First-principles data

compound & space group & functional & result \\
\hline
C14 Laves phase Cd2Yb & - & r2SCAN meta-GGA & lightness (L*) 87; a* -2; CIELAB b* 3; CIELAB chroma 4 \\
C14H12ClN5 & P-1 & HSE06 hybrid DFT & calculated minimum direct band gap 4.24 eV; calculated band gap with SOC 4.19 eV \\